DFT results

Q: What does HSE06 hybrid DFT give for fergusonite LuTaO4 in #15?
A: The calculated widest DOS gap near the Fermi level E_F is 5.747 eV and the calculated ε(lowest unoccupied) − ε(highest occupied) is 5.747 eV.